| compound | space group | method | result |
|---|---|---|---|
| CeGdCu2O2S2 | P4mm | DFT (r2SCAN) | site moments (Ce) -0.91 μB; site moments (Gd) 6.84 μB |
| NbVMn2 | P4/mmm | DFT (r2SCAN) | site moments (Nb) -0.97 μB; site moments (V) -2.07 μB; site moments (Mn) 2.69 μB |